First-principles data

crystal, symmetry, theory, formation energy [eV per atom]
Am2Ti2O7, Cmc21, DFT-r2SCAN, -3.4
MoY₂Ba₃O₉, C2/c, DFT-r2SCAN, -3.2
Mn₅RbSe₈, C2/m, DFT-r2SCAN, -0.9
C₅H₃BrO₂, Pna2₁, r2SCAN+rVV10, -0.2
In₂Zn₁₅Ca₂, R3̄m, DFT-r2SCAN, -0.2
Sn₃Zn₂O₈, P6₃mc, DFT-r2SCAN, -1.7
YbCa₂SbO₆, Pc, DFT-r2SCAN, -2.8
SnPa₂CoO₈, Cmmm, r2SCAN+U, -2.9
ZrPaLiSe₄, Imma, r2SCAN+rVV10, -1.5
Ni₃Sc₄, C2/m, DFT-r2SCAN, -0.3
ZnCrO₅P, C2/c, r2SCAN+U, -2.3
PdBa₂H₄, Pnma, DFT-r2SCAN, -0.6
Ga₃OsTb, Pm3̄m, DFT-r2SCAN, -0.6
Mo₂Ti₃, R3̄m, DFT-r2SCAN, -0.1
SnRh₆La₂B, R3̄m, DFT-r2SCAN, -0.6
Zn₂Sc₃Si₃, Cmcm, DFT-r2SCAN, -0.6